First-principles data

compound & symmetry & case & method & remark & result \\
\hline
tetragonal ordered PbSe$_{0.5}$Te$_{0.5}$ & P4mm & uniaxially strained by +1% along [001], zero transverse strain & LDA & - & strain-induced change in total energy 0.784 meV per atom; applied uniaxial stress (σ > 0 for tension) 0.813 GPa \\
monoclinic Ga$_6$PNAs$_3$Sb & Cm & (010) plane strained biaxially by +0.5% & MACE-MPA-0 (machine-learned potential) & - & strain-induced change in total energy 0.436 meV per atom; average in-plane stress (tensile positive) 0.622 GPa \\
trigonal Cu$_2$ZnSnO$_4$ & P$\bar{3}$m1 & -2.4% (0001) biaxial strain, out-of-plane dimension fixed & MACE-MPA-0 (machine-learned potential) & - & strain-induced change in total energy 10.94 meV per atom; average in-plane stress (tensile positive) -5.542 GPa \\
InN & F-43m & -1% biaxial strain in the (001) plane & GGA-PBEsol & - & strain-induced change in total energy 1.439 meV per atom; average in-plane stress (tensile positive) -1.376 GPa \\
antiperovskite Ca3SnO & Pm-3m & +1.5% uniaxial strain along [001] & CHGNet 0.3.0+D3(BJ) (machine-learned potential) & - & strain-induced change in total energy 0.633 meV per atom; applied uniaxial stress (σ > 0 for tension) 0.652 GPa \\
orthorhombic ordered Ta$_{0.5}$Nb$_{0.5}$P & Imm2 & [010] axis strained uniaxially by -1% & MACE-MPA-0 (machine-learned potential) & - & strain-induced change in total energy 1.501 meV per atom; applied uniaxial stress (σ > 0 for tension) -3.124 GPa \\
HfS$_2$ & - & sheet, -1.5% in-plane biaxial strain & GGA-PBEsol & - & strain-induced change in total energy 5.497 meV per atom; mean in-plane stress (σ$_{xx}$ + σ$_{yy}$)/2 (negative in compression) -1.657 N/m \\
tetragonal MoFe$_2$Al & I4/mmm & (001) plane strained biaxially by +2.25% & EAM (force field) & doubtful & strain-induced change in total energy 7.015 meV per atom; average in-plane stress (tensile positive) 3.614 GPa \\
monoclinic Sn$_2$Si$_4$C$_3$Ge$_3$ & Cm & (010) plane strained biaxially by +2.4% & PET-OMat-S (machine-learned potential) & - & strain-induced change in total energy 9.755 meV per atom; average in-plane stress (tensile positive) 3.520 GPa \\
CuSn4 & Ccce & +2% biaxial strain in the (001) plane, other dimensions held & LDA & - & strain-induced change in total energy 8.433 meV per atom; average in-plane stress (tensile positive) 2.804 GPa \\
cubic BaZrO$_3$ & Pm$\bar{3}$m & (001) plane strained biaxially by +1.5% & PET-MAD-S 1.6+D3(BJ) (machine-learned potential) & - & strain-induced change in total energy 7.055 meV per atom; average in-plane stress (tensile positive) 4.950 GPa \\
AlGaP2 & P-4m2 & -2% biaxial strain in the (001) plane & GFN1-xTB (tight binding) & - & strain-induced change in total energy 5.909 meV per atom; average in-plane stress (tensile positive) -2.208 GPa \\
GeSi2O6 & C222 & -1.5% biaxial strain in the (001) plane & PET-MAD-S 1.6 (machine-learned potential) & - & strain-induced change in total energy 2.486 meV per atom; average in-plane stress (tensile positive) -1.812 GPa \\
2H-SiC & P63mc & +1.5% biaxial strain in the (10-10) plane, other dimensions held & PBEsol+D3(BJ) & - & strain-induced change in total energy 7.539 meV per atom; average in-plane stress (tensile positive) 8.460 GPa \\
rhombohedral Ga$_3$AlP$_3$As & R3m & +3% (0001) biaxial strain, out-of-plane dimension fixed & PET-OMAD-S+D3(BJ) (machine-learned potential) & - & strain-induced change in total energy 20.88 meV per atom; average in-plane stress (tensile positive) 5.198 GPa \\
cubic MnTe & Fm$\bar{3}$m & +1.5% (111) biaxial strain, out-of-plane dimension fixed & SevenNet-0 (machine-learned potential) & not the ground state & strain-induced change in total energy 2.466 meV per atom; average in-plane stress (tensile positive) 1.102 GPa \\
trigonal Mg$_2$Cd$_2$Se$_3$Te & P3m1 & +3.6% (0001) biaxial strain, out-of-plane dimension fixed & SevenNet-0+D3(BJ) (machine-learned potential) & - & strain-induced change in total energy 22.22 meV per atom; average in-plane stress (tensile positive) 3.148 GPa \\
zinc-blende CuCl & F-43m & +1.5% biaxial strain in the (110) plane & GGA-PBEsol & - & strain-induced change in total energy 1.156 meV per atom; average in-plane stress (tensile positive) 0.624 GPa \\
tetragonal ordered Rb$_{0.5}$K$_{0.5}$Cl & P4/mmm & [100] axis strained uniaxially by +1.5% & MACE-MPA-0 (machine-learned potential) & - & strain-induced change in total energy 0.576 meV per atom; applied uniaxial stress (σ > 0 for tension) 0.353 GPa \\
CuAu-ordered CuInS$_2$ & - & uniaxially strained by +2% along [100], zero transverse strain & GGA-PBEsol & - & strain-induced change in total energy 2.876 meV per atom; applied uniaxial stress (σ > 0 for tension) 2.385 GPa \\
monoclinic Pt$_5$Ni$_3$Ge$_2$Si$_6$ & Pm & [100] axis strained uniaxially by +1.5% & PET-OMat-S (machine-learned potential) & - & strain-induced change in total energy 1.642 meV per atom; applied uniaxial stress (σ > 0 for tension) 2.344 GPa \\
rhombohedral FeCo$_3$S$_8$ & R$\bar{3}$ & (0001) plane strained biaxially by -2% & GGA-PBE & doubtful & strain-induced change in total energy 8.716 meV per atom \\
24R-ZnS & - & [0001] axis strained uniaxially by -1% & CHGNet 0.3.0+D3(BJ) (machine-learned potential) & - & strain-induced change in total energy 0.630 meV per atom; applied uniaxial stress (σ > 0 for tension) -0.993 GPa \\
Zn8Se7Te & R3m & +1.5% uniaxial strain along [0001], other dimensions held & GGA-PBEsol & - & strain-induced change in total energy 1.605 meV per atom; applied uniaxial stress (σ > 0 for tension) 1.665 GPa \\
Mn3WP2As2 & Pm & +3.6% biaxial strain in the (001) plane & PET-OMat-S (machine-learned potential) & - & strain-induced change in total energy 23.53 meV per atom; average in-plane stress (tensile positive) 6.934 GPa \\
tetragonal ordered Hf$_{0.5}$Zr$_{0.5}$O$_2$ & P$\bar{4}$m2 & [110] axis strained uniaxially by +2% & vdW-DF2 & - & strain-induced change in total energy 5.414 meV per atom; applied uniaxial stress (σ > 0 for tension) 7.131 GPa \\
In2Ga2SSe3 & P3m1 & -1% biaxial strain in the (0001) plane & MACE-MPA-0+D3(BJ) (machine-learned potential) & - & strain-induced change in total energy 1.673 meV per atom; average in-plane stress (tensile positive) -1.023 GPa \\
hexagonal HgS & P6$_3$mc & (0001) plane strained biaxially by +0.75% & GGA-PBEsol & - & strain-induced change in total energy 0.799 meV per atom; average in-plane stress (tensile positive) 0.717 GPa \\
rhombohedral ordered In$_{0.75}$Al$_{0.25}$P & R3m & +2% (0001) biaxial strain, out-of-plane dimension fixed & GGA-PBEsol & - & strain-induced change in total energy 9.772 meV per atom; average in-plane stress (tensile positive) 3.139 GPa \\
tetragonal TiRuIrAl & P4mm & [110] axis strained uniaxially by +1% & PET-OMat-S (machine-learned potential) & - & strain-induced change in total energy 1.349 meV per atom; applied uniaxial stress (σ > 0 for tension) 3.026 GPa \\
orthorhombic Al$_3$P$_2$As & Imm2 & (001) plane strained biaxially by +2.4% & PET-MAD-S 1.6 (machine-learned potential) & - & strain-induced change in total energy 8.557 meV per atom; average in-plane stress (tensile positive) 2.629 GPa \\
t-Te & - & (0001) plane strained biaxially by -1.6% & r²SCAN+D3(BJ) & - & strain-induced change in total energy 1.670 meV per atom; average in-plane stress (tensile positive) -0.457 GPa \\